hybrid DFT (HSE06) predicts that orthorhombic ReZnO$_3$F$_3$ (space group Pmn2$_1$) has a theoretical E$_g$ of 4.68 eV.

r2SCAN+D4 gives tetragonal BiOI (space group P4/nmm) a theoretical E$_g$ of 1.92 eV. In experiments on it, the band gap is 1.79 eV (matlockite (PbFCl) type).